DFT results

HSE06+D3(BJ) gives Sr4AgAs (P2/m) a ΔEf of -0.47 eV/atom. HSE06 gives tetragonal CrRh2Sn (I4/mmm) (uniaxial [110] strain of +2%) a net magnetization of 0.00 μB/atom. DD-RSH-CAM gives monoclinic BaAgI2Br (C2) a calculated smallest valence-to-conduction band gap at the same k-point of 4.993 eV. r2SCAN gives Ni5AuSn6 (R-3) (at 12 GPa) an a-axis length of 6.763 Å, a unit-cell parameter c of 14.98 Å, a ρ_calc of 10.10 g/cm3, a ⟨dNN⟩ of 2.492 Å, a minimum distance from Ni to its nearest neighbors of 2.484 Å and a longest center-to-vertex distance in the Ni coordination polyhedron of 2.660 Å.